Calculated properties

According to RPBE, LiCaAlF6 (lithium calcium hexafluoroaluminate) (P-31m, No. 162) (remark: doubtful: it includes the strain energy of another functional's geometry) has a configurational energy (P-31c ordering taken as zero) of 311.8 meV atom⁻¹.